Simulation summary

rev-vdW-DF2 gives the band of the symmetric Hf-O stretch of OH bonded to two Hf (mixed with the Hf-O stretch of OH bonded to Hf; one mode per cell) at the reacting site before the step O-H* + HfCl4 → O-HfCl3* + HCl on amorphous HfO2 with a surface OH density of 6.7 nm⁻² (lateral cell size 1.2 nm²) (remark: not checked against measurements; one small patch, and a learned potential made the glass; less sure, as it couples to atoms that were held) a per-cell infrared absorption intensity for light polarized normal to the surface of 17 km/mol. rev-vdW-DF2 gives the band of the Si-O stretch of O bonded to C and Si (mixed with the O-C stretch of CH3 bonded to O; motion of the slab's own bonds; 8 modes per cell) on (101) facet of SiO2 (α-cristobalite) terminated by OCH3 at an areal density of 4.9 nm⁻² (lateral cell size 1.6 nm²) (remark: not checked against measurements; less sure, as it couples to atoms that were held) a per-cell infrared absorption intensity for light polarized normal to the surface of 170 km/mol. r²SCAN+rVV10 gives the band of the bend of SiH bonded to three Si (6 modes per cell) at the reacting site after the step N-H* + HfCl4 → N-HfCl3* + HCl on Si(100)-2×1 saturated with one NH2 and one H per dimer (NH2 groups aligned on one side of the row) (lateral cell size 1.2 nm²) (remark: not checked against measurements; the product may have lower forms) a per-cell infrared absorption intensity for light polarized normal to the surface of 4.8 km/mol. PBEsol gives the band of the symmetric N-C stretch of CH3 bonded to N (2 modes per cell) at the reacting site after the step N-H* + HfCp(NMe2)3 → N-Hf(C5H5)(NMe2)2* + HNMe2 on β-Si3N4(0001) with 6.0 NH2 and 6.0 NH per nm² (1.5 nm² cell) (remark: not checked against measurements; the product may have lower forms) a per-cell infrared absorption intensity for light polarized normal to the surface of 11 km/mol. r²SCAN+rVV10 predicts that the band of the Si-O stretch of O bonded to Al and Si (mixed with the Al-O stretch of O bonded to Al and Si; one mode per cell) at the reacting site after the step O-H* + SiMe3(NMe2) → O-SiMe3* + HNMe2 on hydroxylated α-Al2O3(1-102), with 4.1 terminal OH and 4.1 bridging OH per nm² (1.2 nm² cell) (remark: not checked against measurements; the product may have lower forms) has a per-cell infrared absorption intensity for light polarized normal to the surface of 160 km/mol. PBEsol gives the band of the bend of NH bonded to N and two Rh (the lower in wavenumber of 2 such; one mode per cell) at the reacting site after the step N2H4 → NHNH2* + H* (N2H4 dissociates at a bond to H) on uncovered (111) face of rhodium (lateral cell size 1.0 nm²) (remark: not checked against measurements; the product may have lower forms) a per-cell infrared absorption intensity for light polarized normal to the surface of 0.0 km/mol. rev-vdW-DF2 predicts that the band of the rock of SH2 bonded to Zn (mixed with the wag of SH2 bonded to Zn; 3 modes per cell) at the reacting site before the step S-H* + SiMe3(NMe2) → S-SiMe3* + HNMe2 on sphalerite-type ZnS(110) with a 2:1 mix of molecular and dissociated (SH + H) H2S, totaling one molecule per surface Zn (lateral cell size 1.2 nm²) (remark: not checked against measurements) has a per-cell infrared absorption intensity for light polarized normal to the surface of 2.6 km/mol. PBEsol gives the band of the bend of OH bonded to Ga and In (the lower in wavenumber of 2 such; one mode per cell) at the reacting site before the step O-H* + O-SiMe2(NMe2)* → (O)2SiMe2* + HNMe2 (earlier: SiMe2(NMe2)2 binds at O-H and loses NMe2 as HNMe2) on amorphous InGaZnO4 with 6.9 OH per nm² (1.2 nm² cell) (remark: not checked against measurements; one small patch, and a learned potential made the glass) a per-cell infrared absorption intensity for light polarized normal to the surface of 9.1 km/mol. rev-vdW-DF2 predicts that the band of the bend of OH bonded to Ga (the higher in wavenumber of 2 such; 2 modes per cell) at the reacting site after the step O-H* + MoO2Cl2 → O-MoO2Cl* + HCl on GaAs(110), with one OH on each top Ga and one H on each top As (1.4 nm² cell) (remark: not checked against measurements; the product may have lower forms) has a per-cell infrared absorption intensity for light polarized normal to the surface of 12 km/mol. rev-vdW-DF2 gives the band of the antisymmetric C-H stretch of CH3 bonded to Pt (4 modes per cell) at the reacting site after the step Pt(MeCp)Me3 → Pt(MeCp)Me2* + Me* on uncovered (111) face of iridium (lateral cell size 1.0 nm²) (remark: not checked against measurements; other bonds also changed, which the equation doesn't show; the product may have lower forms) a per-cell infrared absorption intensity for light polarized normal to the surface of 12 km/mol. PBEsol gives the band of the in-plane vibration of H bonded to three Mo (mixed with the up-and-down vibration of H bonded to three Mo; 2 modes per cell) at the reacting site after the step OH* → O* + H* (earlier: OH is adsorbed alone) on uncovered (110) face of molybdenum (lateral cell size 1.1 nm²) (remark: not checked against measurements; the product may have lower forms) a per-cell infrared absorption intensity for light polarized normal to the surface of 0.2 km/mol. PBEsol gives the band of the umbrella of CH3 bonded to Al (one mode per cell) at the reacting site after the step SiMe3* → SiMe2* + Me* (earlier: SiMe3(NMe2) dissociates at its bond to NMe2) on uncovered (111) face of aluminum (lateral cell size 1.1 nm²) (remark: not checked against measurements; the product may have lower forms) a per-cell infrared absorption intensity for light polarized normal to the surface of 3.9 km/mol.